Calculated properties

## Sr,Mo-codoped polar orthorhombic ZrO$_2$ (Pca2₁) with 3.12% Sr and 3.12% Mo on the cation sites, unstressed, a single quasi-random Zr$_{30}$SrMoO$_{64}$ supercell, uniform P reversal in which polar and spacer layers trade places
DFT (PBEsol) results
remark: the same calculation in r2SCAN+rVV10 missed its lab check; real films switch at far lower fields
intrinsic E$_c$ from the steepest slope of the path (forward): 7.5 MV/cm
intrinsic E$_c$ from the steepest slope of the path (backward): 7.0 MV/cm

## polar o-HfO$_2$ with 6.25% of the cations replaced by Lu and 1.56% of the O sites left vacant as compensation, Hf$_{30}$Lu$_2$O$_{63}$ SQS (one configuration), (111) film strained biaxially by -2%, collective polarization reversal, o-t-o path
DFT-LDA results
remark: the same calculation in r2SCAN+rVV10 missed its lab check; real films switch at far lower fields
intrinsic E$_c$ from the steepest slope of the path (forward): 12.5 MV/cm
intrinsic E$_c$ from the steepest slope of the path (backward): 11.3 MV/cm

## polar orthorhombic (Pca21) HfO2 with Er on 6.25% of the cation sites and compensating vacancies on 1.56% of the O sites, (111) film at 0% biaxial strain, one quasi-random Hf30Er2O63 cell, uniform polarization reversal through the tetragonal structure
DFT-LDA results
remark: the same calculation in r2SCAN+rVV10 missed its lab check; real films switch at far lower fields
intrinsic E$_c$ from the steepest slope of the path (forward): 13.9 MV/cm
intrinsic E$_c$ from the steepest slope of the path (backward): 13.8 MV/cm

## Mg,W-codoped polar orthorhombic Hf$_{0.5}$Zr$_{0.5}$O$_2$ (Pca2₁) with 6.25% Mg and 6.25% W on the cation sites, fully relaxed, one Hf$_{14}$Zr$_{14}$Mg$_2$W$_2$O$_{64}$ SQS, uniform shift-across (SA) switching path through Pbcm, O passing through the cation planes
DFT (r2SCAN) results
remark: the same calculation in r2SCAN+rVV10 missed its lab check; real films switch at far lower fields
intrinsic E$_c$ from the steepest slope of the path (forward): 16.6 MV/cm
intrinsic E$_c$ from the steepest slope of the path (backward): 15.6 MV/cm

## Mg-doped, O-deficient Pca2_1 ZrO$_2$ with Mg on 3.12% of cation sites and O vacancies on 1.56% (charge-compensating) plus 3.12% (uncompensated) of the O sites, fully relaxed, one Zr$_{31}$MgO$_{61}$ SQS, uniform shift-across (SA) switching path through Pbcm, O passing through the cation planes
DFT (PBEsol) results
remark: the same calculation in r2SCAN+rVV10 missed its lab check; real films switch at far lower fields
intrinsic E$_c$ from the steepest slope of the path (forward): 12.9 MV/cm
intrinsic E$_c$ from the steepest slope of the path (backward): 12.5 MV/cm

## polar orthorhombic (Pca21) ZrO2 with N on 3.12% of the anion sites and compensating vacancies on 1.56% of the O sites, (111) film at -2% biaxial strain, Zr32O61N2 cell, uniform polarization reversal with the polar and spacer layers swapping roles
DFT (r2SCAN) results
remark: the same calculation in r2SCAN+rVV10 missed its lab check; real films switch at far lower fields
intrinsic E$_c$ from the steepest slope of the path (forward): 8.4 MV/cm
intrinsic E$_c$ from the steepest slope of the path (backward): 3.7 MV/cm

## polar orthorhombic (Pca21) HfO2 with Al on 6.25% of the cation sites and Ta on 6.25% of the cation sites, (001) film at -2% biaxial strain, one quasi-random Hf28Al2Ta2O64 cell, uniform polarization reversal with oxygen crossing the cation planes, through Pbcm
DFT (PBEsol) results
remark: the same calculation in r2SCAN+rVV10 missed its lab check; real films switch at far lower fields
intrinsic E$_c$ from the steepest slope of the path (forward): 16.9 MV/cm
intrinsic E$_c$ from the steepest slope of the path (backward): 14.4 MV/cm

## polar o-Hf$_{0.5}$Zr$_{0.5}$O$_2$ with 3.12% of the cations replaced by Sr and 1.56% of the O sites left vacant as compensation, (001) film, -3% biaxial strain, Zr$_{16}$Hf$_{15}$SrO$_{63}$ SQS cell, homogeneous polarization switching via Pbcm with O crossing the cation planes
DFT (PBEsol) results
remark: the same calculation in r2SCAN+rVV10 missed its lab check; real films switch at far lower fields
intrinsic E$_c$ from the steepest slope of the path (forward): 17.4 MV/cm
intrinsic E$_c$ from the steepest slope of the path (backward): 20.0 MV/cm

## polar o-ZrO$_2$ with 3.12% of the cations replaced by Zn and 1.56% of the O sites left vacant as compensation, Zr$_{31}$ZnO$_{63}$ SQS (one configuration), (001) film strained biaxially by 0%, collective polarization reversal with role reversal of polar and spacer layers
r²SCAN+rVV10 results
remark: this method missed its lab check; real films switch at far lower fields
intrinsic E$_c$ from the steepest slope of the path (forward): 8.4 MV/cm
intrinsic E$_c$ from the steepest slope of the path (backward): 6.4 MV/cm

## polar orthorhombic (Pca21) HfO2 with uncompensated vacancies on 3.12% of the O sites, (111) film at +2% biaxial strain, Hf32O62 cell, uniform polarization reversal with the polar and spacer layers swapping roles
DFT-LDA results
remark: the same calculation in r2SCAN+rVV10 missed its lab check; another path to the same state is lower; real films switch at far lower fields
intrinsic E$_c$ from the steepest slope of the path (forward): 20.4 MV/cm
intrinsic E$_c$ from the steepest slope of the path (backward): 17.1 MV/cm

## Sr-doped, O-deficient Pca2_1 HfO$_2$ with Sr on 3.12% of cation sites and O vacancies on 1.56% (charge-compensating) plus 1.56% (uncompensated) of the O sites, unstressed, a single quasi-random Hf$_{31}$SrO$_{62}$ supercell, uniform P reversal in which polar and spacer layers trade places
r²SCAN+rVV10 results
remark: this method missed its lab check; another path to the same state is lower; real films switch at far lower fields
intrinsic E$_c$ from the steepest slope of the path (forward): 16.7 MV/cm
intrinsic E$_c$ from the steepest slope of the path (backward): 14.4 MV/cm

## La,Ta-codoped polar orthorhombic HfO$_2$ (Pca2₁) with 6.25% La and 6.25% Ta on the cation sites, Hf$_{28}$La$_2$Ta$_2$O$_{64}$ SQS (one configuration), (001) film strained biaxially by -2%, collective polarization reversal with role reversal of polar and spacer layers
DFT-LDA results
remark: the same calculation in r2SCAN+rVV10 missed its lab check; real films switch at far lower fields
intrinsic E$_c$ from the steepest slope of the path (forward): 14.1 MV/cm
intrinsic E$_c$ from the steepest slope of the path (backward): 15.5 MV/cm

## polar o-HfO$_2$ with 6.25% of the cations replaced by Sr and 3.12% of the O sites left vacant as compensation, Hf$_{30}$Sr$_2$O$_{62}$ SQS (one configuration), (111) film strained biaxially by 0%, collective polarization reversal, o-t-o path
DFT-LDA results
remark: the same calculation in r2SCAN+rVV10 missed its lab check; the tetragonal structure is distorted; real films switch at far lower fields
intrinsic E$_c$ from the steepest slope of the path (forward): 16.8 MV/cm
intrinsic E$_c$ from the steepest slope of the path (backward): 8.8 MV/cm

## Al,Ta-codoped polar orthorhombic Hf$_{0.5}$Zr$_{0.5}$O$_2$ (Pca2₁) with 6.25% Al and 6.25% Ta on the cation sites, Hf$_{14}$Zr$_{14}$Al$_2$Ta$_2$O$_{64}$ SQS (one configuration), (001) film strained biaxially by -2%, collective polarization reversal with role reversal of polar and spacer layers
DFT (PBEsol) results
remark: the same calculation in r2SCAN+rVV10 missed its lab check; real films switch at far lower fields
intrinsic E$_c$ from the steepest slope of the path (forward): 14.3 MV/cm
intrinsic E$_c$ from the steepest slope of the path (backward): 12.6 MV/cm

## polar o-Hf$_{0.5}$Zr$_{0.5}$O$_2$ with 3.12% of the cations replaced by Ba and 1.56% of the O sites left vacant as compensation, (001) film, +3% biaxial strain, Zr$_{16}$Hf$_{15}$BaO$_{63}$ SQS cell, homogeneous polarization switching via Pbcm with O crossing the cation planes
DFT (PBEsol) results
remark: the same calculation in r2SCAN+rVV10 missed its lab check; real films switch at far lower fields
intrinsic E$_c$ from the steepest slope of the path (forward): 15.5 MV/cm
intrinsic E$_c$ from the steepest slope of the path (backward): 15.5 MV/cm

## Al,P-codoped polar orthorhombic Hf$_{0.5}$Zr$_{0.5}$O$_2$ (Pca2₁) with 3.12% Al and 3.12% P on the cation sites, fully relaxed, one Hf$_{15}$Zr$_{15}$AlPO$_{64}$ SQS, uniform shift-across (SA) switching path through Pbcm, O passing through the cation planes
r²SCAN+rVV10 results
remark: this method missed its lab check; real films switch at far lower fields
intrinsic E$_c$ from the steepest slope of the path (forward): 27.7 MV/cm
intrinsic E$_c$ from the steepest slope of the path (backward): 26.2 MV/cm

## Ba,Ta-codoped polar orthorhombic HfO$_2$ (Pca2₁) with 6.25% Ba and 12.5% Ta on the cation sites, unstressed, one Hf$_{26}$Ta$_4$Ba$_2$O$_{64}$ SQS, uniform polarization inversion, polar → tetragonal → reversed polar
DFT-LDA results
remark: the same calculation in r2SCAN+rVV10 missed its lab check; the tetragonal structure is no minimum here, so the path may pass by others; real films switch at far lower fields
intrinsic E$_c$ from the steepest slope of the path (forward): 15.2 MV/cm
intrinsic E$_c$ from the steepest slope of the path (backward): 15.8 MV/cm

## polar o-Hf$_{0.75}$Zr$_{0.25}$O$_2$ with 6.25% of the cations replaced by Ga and 1.56% of the O sites left vacant as compensation, fully relaxed, one Hf$_{23}$Zr$_7$Ga$_2$O$_{63}$ SQS, uniform shift-across (SA) switching path through Pbcm, O passing through the cation planes
DFT (r2SCAN) results
remark: the same calculation in r2SCAN+rVV10 missed its lab check; real films switch at far lower fields
intrinsic E$_c$ from the steepest slope of the path (forward): 17.4 MV/cm
intrinsic E$_c$ from the steepest slope of the path (backward): 16.3 MV/cm

## wurtzite Al$_{0.75}$Sc$_{0.25}$N doped with O (6.25% of anion sites), charge-compensated by cation vacancies (2.08% of cation sites), (0001) film with ε$_{xx}$ = ε$_{yy}$ = -2% in the film plane, one Al$_{35}$Sc$_{12}$N$_{45}$O$_3$ SQS supercell, all dipoles reversed together via the layered hexagonal structure
DFT-LDA results
remark: the same calculation in r2SCAN+rVV10 missed its lab check; real films switch at far lower fields
intrinsic E$_c$ from the steepest slope of the path (forward): 34.2 MV/cm
intrinsic E$_c$ from the steepest slope of the path (backward): 33.3 MV/cm

## polar o-Hf$_{0.75}$Zr$_{0.25}$O$_2$ with 3.12% of the cations replaced by Sr and 1.56% of the O sites left vacant as compensation, fully relaxed, one Hf$_{23}$Zr$_8$SrO$_{63}$ SQS, uniform shift-across (SA) switching path through Pbcm, O passing through the cation planes
DFT (r2SCAN) results
remark: the same calculation in r2SCAN+rVV10 missed its lab check; real films switch at far lower fields
intrinsic E$_c$ from the steepest slope of the path (forward): 18.1 MV/cm
intrinsic E$_c$ from the steepest slope of the path (backward): 18.0 MV/cm

## polar orthorhombic (Pca21) ZrO2 with La on 6.25% of the cation sites and Cl on 3.12% of the anion sites, stress-free, one quasi-random Zr30La2O62Cl2 cell, uniform polarization reversal through the tetragonal structure
DFT-LDA results
remark: the same calculation in r2SCAN+rVV10 missed its lab check; real films switch at far lower fields
intrinsic E$_c$ from the steepest slope of the path (forward): 12.1 MV/cm
intrinsic E$_c$ from the steepest slope of the path (backward): 10.3 MV/cm

## Ba,Ta-codoped polar orthorhombic ZrO$_2$ (Pca2₁) with 6.25% Ba and 12.5% Ta on the cation sites, unstressed, a single quasi-random Zr$_{26}$Ta$_4$Ba$_2$O$_{64}$ supercell, uniform P reversal in which polar and spacer layers trade places
DFT-LDA results
remark: the same calculation in r2SCAN+rVV10 missed its lab check; real films switch at far lower fields
intrinsic E$_c$ from the steepest slope of the path (forward): 11.6 MV/cm
intrinsic E$_c$ from the steepest slope of the path (backward): 8.7 MV/cm

## polar orthorhombic (Pca21) Hf0.5Zr0.5O2 with Ge on 3.12% of the cation sites and Ti on 3.12% of the cation sites, stress-free, one quasi-random Hf15Zr15GeTiO64 cell, uniform polarization reversal through the tetragonal structure
DFT (r2SCAN) results
remark: the same calculation in r2SCAN+rVV10 missed its lab check; real films switch at far lower fields
intrinsic E$_c$ from the steepest slope of the path (forward): 8.7 MV/cm
intrinsic E$_c$ from the steepest slope of the path (backward): 10.9 MV/cm

## wurtzite GaN with Be on 4.17% of the cation sites and Ge on 4.17% of the cation sites, stress-free, one quasi-random Ga44Be2Ge2N48 cell, uniform polarization reversal through the layered hexagonal structure
DFT (r2SCAN) results
remark: the same calculation in r2SCAN+rVV10 missed its lab check; real films switch at far lower fields
intrinsic E$_c$ from the steepest slope of the path (forward): 37.5 MV/cm
intrinsic E$_c$ from the steepest slope of the path (backward): 37.0 MV/cm